Computed values

- SrCa2YNi8 in R3m: DFT-r2SCAN (remark: the magnetic order is undecided) magnetization M 0.1 Bohr magnetons per atom
- fourfold vacancy in Y2O3 at Δμ(O) = −2 eV: VASP (PBEsol, Makov-Payne) trap depth of the first electron 2.10 eV, structural relaxation energy associated with the first electron 0.827 eV, photoionization energy of the first trapped electron 2.92 eV, effective U 0.949 eV, EB 0.000 eV
- BaLaS2 in R-3m: DFT-PBE ΔEf -2.1 eV atom⁻¹
- (001)-oriented TlLaOF2 surface in P4/nmm: band alignment in G0W0 (on r2SCAN's bands) ionisation potential of the most stable crystal face from one-shot GW 5.92 eV, electron affinity from one-shot GW 1.75 eV
- LaNdThAl6 in P6mm: DFT-r2SCAN (remark: 4f moments left out) magnetization M 0.0 Bohr magnetons per atom
- ErScIr2Ga4 in Amm2: DFT-r2SCAN ΔEf -0.8 eV atom⁻¹
- LaAg2 in Imma: DFT-PBE average volume per atom 25 Å³/atom
- Ba3ZrO5 in P4/mmm: DFT-PBE average volume per atom 18 Å³/atom
- MAX-phase Ti2GaN: DFT-r2SCAN magnetization M 0.0 Bohr magnetons per atom
- B1 CsH: DFT-HSE06 calculated Eg 3.3 eV; vs measured: band gap = 4.4 eV (at zero pressure)
- Si: silicon with 1 B and 1 Sb added, and 4 Si removed, structure 0d8457: our DFT code (PBEsol) energy difference ΔE with respect to the starting configuration -1.46 eV
- SmVB4 in Pbam: DFT-r2SCAN density 6.52 g/cc, energy above the lowest-energy combination of other phases 32 meV per atom, total DOS at the Fermi energy 0.19 per eV per atom